First-principles data

Calculations on a Si atom (bonded to H and 3 Cl) of gaseous trichlorosilane (SiHCl3) (single molecule in vacuum) with r2SCAN on r2SCAN+rVV10 geometries yield a ground-state Bader charge of Si of 2.84 e and a Bader charge of Si with the core hole (hole charge included) of 2.21 e.

Calculations on a Mo atom (bonded to 5 Cl, and to Al of the surface) of intact adsorbed MoCl5 on RuAl(110) (clean surface) (adsorbed at a surface density of 1.00 × 10¹⁴ per cm²) with RPBE ΔSCF on r2SCAN+rVV10 geometries (remark: not checked against measurements; at best metastable, as a reacted form is lower; about the mean of a spin-split line; less sure for a transition metal in a compound) yield a Mo 3d5/2 core-level shift vs. Mo bonded to 6 C in gaseous molybdenum hexacarbonyl (adsorbate-free surface work function added) of -1.54 eV.

With ωB97M-V/SMD//B3LYP-D4 with 12 explicit outer waters, we obtain for [Co(H2PO4)(H2O)5]+ in aqueous media (octahedral, quartet, ligand bound by 1 phosphoryl O, protonated at phosphoryl O ×2; ligand, in any protonation state: phosphate) a Σq_IAO(outer H2O) of 0.41 e.

With PBEsol on r2SCAN geometries, we obtain for Al diffusion by exchange with a vacancy in orthorhombic MoN [Pnma] (substituting for Mo, with an Mo vacancy partner, cell setting b < c < a) (remark: the same calculation in r2SCAN missed its lab check; the perfect host can distort, which makes this less sure; a structure wasn't relaxed in its final electronic state) an extrinsic diffusion activation energy (fixed vacancy concentration) of 2.70 eV.

With r²SCAN, we obtain for the Sn_Si-S_O associate in alpha-quartz SiO2 (charge 0, atom: O with 1 Si at 1.62 Å and 1 Sn at 1.92 Å, 1.9 Å from the defect) a ground-state Bader charge of O of -1.42 e and a defect-induced change in the Bader charge on oxygen of 0.20 e.

With r²SCAN, we obtain for a Zn atom (bonded to 5 O; to 4 O without the defect; 2.59 Å from the defect) at interstitial H (charge -1; as a hydroxyl; nearest metals Zn at 2.3 Å, Zn at 2.6 Å, Zn at 2.6 Å, Zn at 2.6 Å and Zn at 2.7 Å) in amorphous In-Zn-O with In:Zn = 1:2 (remark: such values missed their lab check; a learned potential made the glass; it may ionize in a larger cell; metals trap two of the electrons, and in HSE06 such forms are almost never as stable as charge +1) a QCC C_Q for Zn-67 of -20.8 MHz and a quadrupolar asymmetry parameter η_Q of 0.67.

Calculations on hydrolytic cleavage of the gallium–phosphorus bond of the GaP model compound Ga(OH)2(H2O)-PH2 by H2O in an aqueous medium (hydrolysis in pure water, 6 additional explicit water molecules) with ωB97M-V/C-PCM//B3LYP-D4 (remark: this method missed its lab check; in ωB97M-V/SMD it lies below a neighboring minimum, so is no barrier from that side; includes the metal's uptake of water; the metal may hold too few waters) yield a Gibbs energy at 25 °C of the second transition state, where the gallium–phosphorus bond breaks, referenced to infinitely separated reactants of -1.9 kJ mol⁻¹.

Calculations on BCl3 on a β-Si3N4(0001) substrate with NH2 and NH areal densities of 6.0 and 6.0 nm⁻², respectively (molecular adsorption, coverage 0.67 nm⁻²) with CCSD(T)-corrected RPA+rSE//r2SCAN+rVV10 (remark: not checked against measurements) yield a ΔE_ads (negative means binding) of -1.64 eV.

With HSE06 on r2SCAN geometries, we obtain for GaN (P63mc) with Mg on 6.25% of the Ga sites (2.7×10²¹ cm⁻³) (periodic array of neutral dopants, at the undoped r2SCAN lattice, no spin-orbit coupling) (remark: not checked against measurements) an rms hole–impurity matrix element times supercell volume at momentum transfer 0.61 Å⁻¹, 0.17 eV from the band edge of 34 eV Å³.

Calculations on Ta at the Σ7 (321)[-111] symmetric tilt grain boundary in bcc Mo (one solute atom per 0.93 nm²) with GGA-PBEsol (remark: only its sign in r2SCAN was checked against measurements) yield a solute-induced change in the work of separation per solute atom in the Rice-Wang model, solute staying where cleavage leaves it (negative = embrittling) of 0.21 eV.

Calculations on a Si vacancy near the interface of SiO2 on Si(001) under 1.5% biaxial tension (site with 4 bonded Si neighbours, 2.1 Å into Si from interface 1) with HSE (remark: one site in one model; one charge is only metastable; the defect moves or rebonds away from this site; includes a wider rearrangement of the stack; a lower state of another sort isn't counted; this method missed its lab check; includes rebonding) yield a defect level for the vertical transition from charge -1 to 0, measured from the silicon valence band edge of 0.36 eV, an E_rel (q: -1 → 0, after the vertical transition) of 0.69 eV and a mass-weighted displacement ΔQ between charge states 0 and -1 of 13.6 amu^½ Å.

With RPBE, we obtain for a Σ25 (534)/[11-2] symmetric tilt boundary in fcc copper (remark: not checked against measurements) a work of separation per unit area of 1.81 J m⁻².

With RPBE//rev-vdW-DF2, we obtain for TiF2* → TiF* + F* on the Si/Ti-terminated C54-TiSi2(131) surface (lattice parameters a < b < c) (remark: this method puts whole depositions too far uphill) a ΔE_r (each adsorbed species calculated separately) of 0.85 eV.

Calculations on the reaction AlMe3 → AlMe2* + Me* (AlMe3 = trimethylaluminium) at a full inhibitor layer of bis(dimethylamino)dimethylsilane (bound by SiMe2(NMe2)2 → SiC4H12N* + C2H6N*; 1.3 per nm²) on bare W(110) surface (supercell area 1.48 nm², p_gas = 10 Pa) with transition-state theory on rev-vdW-DF2//r2SCAN+rVV10 (remark: not checked against measurements; from a constrained structure, not a true saddle; the top may be a constrained point on the way into the layer; with estimated vibrations) yield a log k (base 10, k in s⁻¹) for the surface reaction from the adsorbed state at 250 °C of 7.0.

With r²SCAN, we obtain for a Zn atom (bonded to 5 O; 3.69 Å from the defect) at interstitial H (charge -1; as H on metal; nearest metals Ga at 1.8 Å, Zn at 1.9 Å, In at 2.0 Å, Ga at 3.3 Å and Zn at 3.7 Å) in amorphous In-Ga-Zn oxide (In:Ga:Zn = 2:2:1) (remark: such values missed their lab check; a learned potential made the glass; usually not the lowest form at this charge) a QCC C_Q for Zn-67 of 8.7 MHz and a quadrupolar asymmetry parameter η_Q of 0.73.

Calculations on the gas-phase reaction Ir(hfac)(chd) + H2 → IrH(chd) + Hhfac (chd: 1,3-cyclohexadiene, hfac: hexafluoroacetylacetonato) with PBE0-D3(BJ) (remark: not checked against measurements; the saddle lies below the separated products; oxidative addition wasn't searched) yield a ΔH^‡ at 298 K for one step, referenced to isolated reactants of 81.6 kJ mol⁻¹ and an entropy change from separated reactants to the transition state of one step (298 K, 1 bar) of -105 J/(mol K).

With r2SCAN+rVV10, we obtain for one Ir atom on free-standing monolayer 1H-WSe2 with one W vacancy (where it lands from below) a Bader charge on the Ir atom of 0.07 e, a Hirshfeld magnetic moment of Ir of 0.12 μ_B, a total magnetic moment of 3 μ_B and a distance of closest approach between Ir and Se atoms of 2.29 Å.

Calculations on Cd on Al's site in wurtzite AlN [P63mc] (charge -1, no free-carrier scattering, 1e20 defects/cm³, averaged over directions) with PBEsol (partly with r2SCAN force constants) + T-matrix and Boltzmann transport (remark: the same calculation in r2SCAN missed its lab check on dopants that give free carriers; the defect's scattering is probably a little low; from a small supercell, whose images affect the defect strongly) yield a relative lowering of the 300 K lattice thermal conductivity of 61 % and a defect-induced thermal resistivity at room temperature of 5.1 m K/kW.

With LC-ωPBE-D3(BJ)/SMD//B3LYP-D4, we obtain for HF-mediated Ge–Si bond scission in the SiGe model cluster Ge(SiH3)2F-SiH3 in water (3 added explicit waters, c(etchant) = 1 mol/L, along the associative path) (remark: this method missed its lab check; ωB97M-V's barriers for Ge and SiGe are far above those from measured etch rates) a largest free energy barrier at 25 °C measured from the reactants or any preceding minimum of 167.8 kJ mol⁻¹ and a log10 k (Eyring, per bond, k in s⁻¹, 25 °C, 1 M etchant) of -16.6.

Calculations on perovskite SrTiO3 with 1 Sr replaced by La and 1 Ti by Al in a supercell of 4 formula units (most energetically favorable configuration examined, (110) film with 0% biaxial misfit strain, symmetry P1) with r2SCAN+rVV10 (remark: not checked against measurements; for one orientation of the dopants; its symmetry isn't settled) yield a theoretical bandgap energy of 2.37 eV.

With PBEsol on HSE06 geometries, we obtain for F_i in wurtzite GaN [P6_3mc] (charge 0, spin 1/2, about Cs symmetry, nucleus: Ga with 4 N at 1.88 to 1.95 Å, 1.88 Å from the atom with the most spin) (remark: this charge is never the stable one; the isotropic part lacks core polarization) an isotropic hf interaction constant a of ⁶⁹Ga of -88.3 MHz and a Ga-69 dipolar hyperfine constant A_dip (A∥ = A_iso + 2A_dip) of 1.99 MHz.

Calculations on the etch step HF(g) → F (on 1 Ga) + H (on 1 As) (HF splitting its H-F bond, starting over Ga and As) on uncovered GaAs (110) crystal face (supercell cross-section 1.35 nm²) with r2SCAN+rVV10 yield an out-of-plane dipole change per cell at the transition state (relative to the surface before reaction, positive outwards) of -0.06 e Å and an outward supercell dipole with surface-bound products minus that of the starting surface of -0.16 e Å.

Calculations on adsorbed layer of P atoms on Si-terminated Mo3Si(110) (cell cross-section 1.35 nm^2) with rev-vdW-DF2 (remark: not checked against measurements) yield a mean energy of formation per adsorbate from PH3(g) and H2(g) at 13.3 per nm² of -0.66 eV and a mean energy of formation per adsorbate from PH3(g) and H2(g) at 14.8 per nm² of -0.55 eV.

With r2SCAN+rVV10, we obtain for antipolar orthorhombic (Pbca) ZrO2 with Y on 6.25% of the cation sites and compensating vacancies on 1.56% of the O sites (clamped to the polar phase's (001) plane at +3% biaxial strain, in its own lowest orientation, one quasi-random Zr30Y2O63 cell) (remark: not checked against measurements) a minimum pseudocubic lattice parameter of 4.927 Å, an intermediate pseudo-cubic cell parameter of 5.229 Å and a length of the longest pseudocubic cell edge of 5.439 Å.

With ωB97M-V//ωB97X-D3(BJ), we obtain for the fragmentation of gas-phase Si(SiH3)2⁺ to SiH3⁺ and neutral Si(SiH3) (remark: not checked against measurements) a 0 K dissociation energy of 2.86 eV.

As measured, InAs (F-43m) has a = 6.06 Å (unstrained). Calculations on cubic InAs [F-43m] with GGA-PBEsol yield a lattice parameter along the a axis of 6.086 Å.

Calculations on O2* dissociation into 2 O* on the Al/Rh-terminated RhAl(110) surface with RPBE//rev-vdW-DF2 (remark: it probably has a faster way to split) yield an activation energy from the adsorbed reactant of 0.03 eV and a saddle-point energy with respect to the gaseous reactant of -0.67 eV.

Calculations on an In atom (neighbours O at 2.05, 2.06, 2.06 and 2.32 Å; H at 2.35 Å; nearest metal Ga at 3.15 Å; 2.35 Å from the defect) at an O vacancy holding one H (charge 0; as H on metal; the missing O was bonded to 3 In and 1 Ga; nearest metals In at 2.1 Å, In at 2.4 Å, Ga at 2.6 Å, In at 3.0 Å and In at 3.0 Å) in amorphous oxide with a metal composition of In:Ga:Zn = 4:1:1 with LAK on r2SCAN geometries (remark: a learned potential made the glass; this form is never the stable one in HSE06) yield a spin-up minus spin-down s-electron count in the atomic PAW sphere of 0.008 electrons, an atomic p spin population (PAW sphere) of 0.028 electrons and a spin-up minus spin-down d occupation in the atom's PAW sphere of 0.014 electrons.

With optB88-vdW//rev-vdW-DF2, we obtain for the reaction CH2C(O)CHCHC(CC)CC* + O* → CH2C(O)CHCC(CC)CC* + OH* on Ru(10-11) (remark: the same calculation in rev-vdW-DF2 missed its lab check) an energy barrier measured from the isolated adsorbed reactants of 2.12 eV.

With ωB97M-V/SMD//B3LYP-D4 with no outer waters, we obtain for the aqueous conversion of [Ru(C4H3O6)(H2O)3] (octahedral, doublet, ligand bound by 1 alcohol O and 2 carboxyl O, protonated at alcohol O) to [Ru(C4H3O6)(H2O)4] (octahedral, doublet, ligand bound by 1 alcohol O and 1 carboxyl O, protonated at alcohol O) (balanced by liquid water; ligand, in any protonation state: L-tartrate) (remark: not checked against measurements) a standard Gibbs energy change at 25 °C of 32.1 kJ mol⁻¹.

With transition-state theory on HSE06-D3(BJ)//r2SCAN+rVV10, we obtain for MoOCl4 adsorbed on bare amorphous HfO2 (1.19 nm² cell) (remark: not checked against measurements; one patch of a glass that a learned potential made; the adsorbed molecule has a nearly broken bond) an Arrhenius activation energy for molecular desorption (250 °C) of 2.91 eV, a log10 of the molecular desorption rate constant in s⁻¹ at 150 °C of -17.0, a log10 of the molecular desorption rate constant in s⁻¹ at 250 °C of -10.4, a log10 of the molecular desorption rate constant in s⁻¹ at 350 °C of -5.9 and a log10 of the molecular desorption rate constant in s⁻¹ at 450 °C of -2.7.

With DD-PBE0, we obtain for interstitial O in amorphous In-Ga-Zn oxide (In:Ga:Zn = 10:1:1) (at a site where it rests at charge 0 as a peroxide ion, with O bonded to In at 2.09 Å, In at 2.24 Å, and O bonded to Zn at 2.06 Å, In at 2.14 Å) (remark: a learned potential made the glass; not checked against measurements, and a related check on crystals missed; a single hole may be bound too weakly; one site in one model; a lower form of another sort isn't counted) an effective correlation energy U_eff of -1.02 eV.